First-principles data

Task: estimate the r²SCAN+rVV10 result for the etch step (*N)2(*NH)Si(CH3) + HF(g) + H2O(g) → (*N)2(*NH)SiF + CH4(g) + H2O(g) (HF replacing CH3, with H2O as the proton's relay) on β-Si₃N₄(0001) slab capped with 6.0 NH₂/nm² and 6.0 NH/nm² (1.50 nm² cell) (remark: this method missed its lab check on barriers; a proton is already shared or passed in the adsorbed state).
Answer: activation energy Ea with respect to the adsorbed reactant state 2.06 eV

Task: estimate the HSE06-D3(BJ)//r²SCAN+rVV10 result for the reaction O-Fe(iPr-amd)* + H2O → O-Fe(OH)* + HiPr-amd (co-reactant's ligand exchange; following O-H* + Fe(iPr-amd)2 → O-Fe(iPr-amd)* + HiPr-amd; the grafted Fe is bonded to one O and one OH of the surface; iPr-amd = N,N'-diisopropylacetamidinato) on α-cristobalite SiO₂(101) with 4.9 single Si-OH groups per nm² (1.63 nm² cell) (remark: r2SCAN+rVV10 missed its lab check on barriers; a higher saddle may lie on the way; a lower path may exist).
Answer: energy barrier measured from the adsorbed state 0.71 eV, ETS relative to separated reactants -0.08 eV, reverse barrier from the adsorbed products 0.91 eV and max(Ej − Ei) over all states i and later states j of the reaction path, including the desorbed state 1.81 eV

Q: What does HSE06-D3(BJ)//r²SCAN+rVV10 give for the etch step (*Ge)(*GeH)GeCl2 + HCl(g) → (*Ge)GeCl3 + *GeH2 (HCl breaking the Ge-Ge chain bond; once the site has reacted with 1 HCl) on H-terminated Ge(110) (one H per surface Ge atom) (1.36 nm² cell) (remark: r2SCAN+rVV10 missed its lab check on barriers; a higher saddle may lie on the way; other bonds change too; the saddle covers only a later part of the step)?
A: The activation energy Ea with respect to the adsorbed reactant state is 1.75 eV and the TS energy relative to isolated reactants is 1.44 eV.

Q: What does r²SCAN+rVV10 give for the reaction CoCp2 → Co(C5H5)* + C5H5* (dissociative adsorption) on bare Si(100)-p(2×2), buckled-dimer reconstruction (1.18 nm² cell) (remark: this method missed its lab check on barriers; a lower path may exist; its electronic state is in doubt; the saddle covers only part of the step)?
A: The energy barrier measured from the adsorbed state is 1.06 eV and the ETS relative to separated reactants is -1.26 eV.